First-principles data

Formula; Space group; Case; Theory; Remark; Result
hexagonal BaAlSi(112̄0) surface; No. 187; 4.3 Å thick film; DFT (LDA); doubtful; density of states within about 0.2 eV of the Fermi level 1.227 states/eV per atom
trigonal NiCo₂Si₆(112̄0) surface; No. 164; 7.5 Å thick film; DFT-PBEsol; -; density of states within about 0.2 eV of the Fermi level 0.543 states/eV per atom
pyrite-type PdSe₂(001) surface; -; 12.4 Å thick film; DFT (LDA); doubtful; density of states within about 0.2 eV of the Fermi level 0.479 states/eV per atom
hexagonal CoCu; No. 187; -; DFT-PBEsol; -; "density of states within about 0.2 eV of the Fermi level 1.060 states/eV per atom; mean Fermi velocity 3.017 10⁵ m/s; spin polarisation near the Fermi level -67.36 %; largest spin moment on one atom 1.563 μB"
W; Im-3m; (110) surface, 4.5 Å film; WC; -; density of states within about 0.2 eV of the Fermi level 0.962 states/eV per atom
SrLaI₄; -; (001)-oriented film, thickness of about 9 Å, with substitution of the outermost I by Se; DFT-PBE; doubtful; density of states within about 0.2 eV of the Fermi level 0.318 states/eV per atom
orthorhombic TiVO₄; No. 65; -; DFT-PBE; -; "density of states within about 0.2 eV of the Fermi level 0.488 states/eV per atom; spin polarisation near the Fermi level 99.64 %; largest spin moment on one atom 0.953 μB"
orthorhombic PdNiGaAs(100) surface; No. 31; 5.2 Å thick film; DFT-PBEsol; -; density of states within about 0.2 eV of the Fermi level 0.595 states/eV per atom
Pd2InAs; Pmn21; -; DFT-r2SCAN; -; density of states within about 0.2 eV of the Fermi level 0.263 states/eV per atom
CoNiGeSi; P21/m; (001) surface, 11.9 Å film; DFT-PBE; -; density of states within about 0.2 eV of the Fermi level 0.630 states/eV per atom
θ-TaN; -; -; DFT (LDA); -; density of states within about 0.2 eV of the Fermi level 0.038 states/eV per atom
orthorhombic TiAl₂(010) surface; No. 65; 18.1 Å thick film; WC; -; density of states within about 0.2 eV of the Fermi level 0.458 states/eV per atom
NiSi2; Fm-3m; -; AM05; -; "density of states within about 0.2 eV of the Fermi level 0.303 states/eV per atom; mean Fermi velocity 6.870 10⁵ m/s"
monoclinic TaMo₂S₅Se; No. 8; atomically thin sheet, layer count 1; optB88-vdW; -; density of states within about 0.2 eV of the Fermi level 0.354 states/eV per atom
orthorhombic FeSb₂; No. 58; -; DFT (LDA); -; "density of states within about 0.2 eV of the Fermi level 0.898 states/eV per atom; spin polarisation near the Fermi level -74.31 %; largest spin moment on one atom 1.271 μB"
CoAl6; -; (100) film, about 9 Å thick ({310} on the underlying cubic axes), with Ru for the outermost Al; revPBE; doubtful; density of states within about 0.2 eV of the Fermi level 0.473 states/eV per atom
orthorhombic Ru₂NiAl₃(010) surface; No. 65; 12.3 Å thick film; DFT-PBEsol; -; density of states within about 0.2 eV of the Fermi level 0.426 states/eV per atom
tetragonal ScAg₂(110) surface; No. 139; 12.6 Å thick film; vdW-DF-cx; -; density of states within about 0.2 eV of the Fermi level 0.665 states/eV per atom
rhombohedral Ca₂N(101̄1) surface; No. 166; 9.1 Å thick film; r²SCAN+D3(BJ); -; density of states within about 0.2 eV of the Fermi level 0.350 states/eV per atom
orthorhombic Na₂LiTe₃(100) surface; No. 63; 7.0 Å thick film; DFT-PBE; -; density of states within about 0.2 eV of the Fermi level 0.316 states/eV per atom
orthorhombic ordered TaAs₀.₅P₀.₅(100) surface; No. 44; 10.1 Å thick film; DFT-PBE; -; density of states within about 0.2 eV of the Fermi level 0.441 states/eV per atom
rhombohedral CoNiSi₄(101̄0) surface; No. 166; 5.4 Å thick film; DFT (LDA); -; density of states within about 0.2 eV of the Fermi level 0.465 states/eV per atom
Ni2GeSi; P21; (100) surface, 4.6 Å film; DFT-PBE; -; density of states within about 0.2 eV of the Fermi level 0.412 states/eV per atom
tetragonal CuBiOTe; No. 129; -; PBE+D3(BJ); doubtful; density of states within about 0.2 eV of the Fermi level 0.073 states/eV per atom
ThCu2Ge2; -; (100) film, about 8 Å thick (on the ordered crystal's own axes), with Ni for the outermost Cu; r²SCAN+SOC; doubtful; density of states within about 0.2 eV of the Fermi level 0.613 states/eV per atom
tetragonal Cr₂Tl(100) surface; No. 139; 4.5 Å thick film; DFT-PBEsol; doubtful; density of states within about 0.2 eV of the Fermi level 0.965 states/eV per atom
tetragonal YNi₂Si₂; No. 139; -; DFT-r2SCAN; -; density of states within about 0.2 eV of the Fermi level 0.592 states/eV per atom
ZrSi2-type HfSi₂(001) surface; -; 7.3 Å thick film; DFT-PBEsol; doubtful; density of states within about 0.2 eV of the Fermi level 0.354 states/eV per atom
NiAs-type VP(101̄0) surface; -; 5.4 Å thick film; DFT-PBEsol; -; density of states within about 0.2 eV of the Fermi level 0.970 states/eV per atom
delta′-NbN; No. 194; -; DFT-PBE; -; "density of states within about 0.2 eV of the Fermi level 0.205 states/eV per atom; mean Fermi velocity 4.499 10⁵ m/s"
L10 NiFe; P4/mmm; (101) surface, 16.5 Å film; DFT-PBEsol; -; "density of states within about 0.2 eV of the Fermi level 0.779 states/eV per atom; spin polarisation near the Fermi level -57.46 %; largest spin moment on one atom 2.896 μB"
tetragonal W₄Ag; No. 139; -; DFT (LDA); -; density of states within about 0.2 eV of the Fermi level 0.885 states/eV per atom